Simulation summary

We ran HSE06 on a defect pair of interstitial N and Al-site Si in wurtzite AlN (charge -1, spin 1/2, about C1 symmetry) (remark: this charge is never the stable one) and found that its net spin on all the Al atoms is 0.29 electrons, its net spin on all the N atoms is 0.39 electrons and its net spin on all the Si atoms is 0.32 electrons.
When a defect pair of Al-site Hf and Al-site Ca in alpha-Al2O3 (space group R-3c) (charge +1, spin 1/2, about C1 symmetry) is calculated with PBEsol on HSE06 geometries, the net spin on all the Al atoms is -0.01 electrons, the net spin on all the Ca atoms is 0.02 electrons, the net spin on all the Hf atoms is 0.00 electrons and the net spin on all the O atoms is 0.99 electrons.